First-principles data

DFT (r2SCAN) run on MgNb₃Fe₈ (P3m1) finished: formation energy per atom = 0.01 eV/atom
DFT (r2SCAN) run on TiTaMn₆ (Fm3̄m) finished: bulk modulus = 129 GPa
DFT (r2SCAN) run on Zr₂TiO₆ (P3̄1m) finished: ρ = 5.14 g cm⁻³, signed distance to the hull of all other phases (positive above) = 241 meV per atom, energy of cohesion = 7.04 eV/atom
PBEsol+DMFT at 600 K, paramagnetic run on BaLaTiNbO₆ (Fdd2), double counting: following, bands: pbesol, kelvin: 600 finished: DMFT-calculated electronic gap of the paramagnet = 0.0 eV, correlation-induced mass enhancement calculated with DMFT = 1.34, γ per formula unit (DMFT) = 13.6 mJ/(mol K²), largest PM-state long-lived site magnetic moment along one axis calculated with DMFT = 0.32 μ_B, largest single-axis instantaneous local moment from dynamical mean-field theory = 1.55 μ_B
DFT (r2SCAN) run on Nb₂Cu₂B (P4/mbm) finished: net magnetization = 0.00 μ_B/atom
DFT (r2SCAN) run on Ga₂TaO₅ (P1̄) finished: mean atomic volume = 11.7 Å³ per atom
DFT (r2SCAN) run on Ti3Nb2Mn6Zn (P-3m1) (remark: the magnetic order is undecided) finished: maximum on-site magnetic moment = 2.85 μ_B, magnetisation μ0M = 0.00 T, magnitude of the spin polarization at the Fermi level = 0.00 %
r2SCAN+rVV10 run on YMgSiH (Pnma) finished: formation energy per atom = -0.60 eV/atom
DFT (r2SCAN) run on LiMn₂CuAs₂ (P4/nmm) finished: shear elastic modulus = 21 GPa, Young modulus = 57 GPa
DFT (r2SCAN) run on HfCrAs (Pnma) finished: maximum on-site magnetic moment = 2.78 μ_B, magnetisation μ0M = 0.00 T, magnitude of the spin polarization at the Fermi level = 0.00 %, min(E_non-FM) − EFM = -208.2 meV per magnetic atom
DFT (r2SCAN) run on SrMn₂Co₂Ga₂Ge₂ (P4mm) finished: formation energy per atom = -0.28 eV/atom
r2SCAN+rVV10 run on Pd₂Au₂MoTe₅ (P4/mmm) finished: mean atomic volume = 22.8 Å³ per atom
DFT (r2SCAN) run on Zr₃MoN₅ (P2₁/m) finished: ρ = 6.44 g cm⁻³, signed distance to the hull of all other phases (positive above) = 5 meV per atom, energy of cohesion = 6.71 eV/atom
DFT (r2SCAN) run on ScAlNb₂N₄ (P3̄m1) finished: bulk modulus = 291 GPa
r2SCAN+U run on CuZnNiO₃ (P1̄) finished: mean atomic volume = 9.8 Å³ per atom
r2SCAN+U run on LaNiO₂ (C2/m) finished: signed distance to the hull of all other phases (positive above) = 266 meV per atom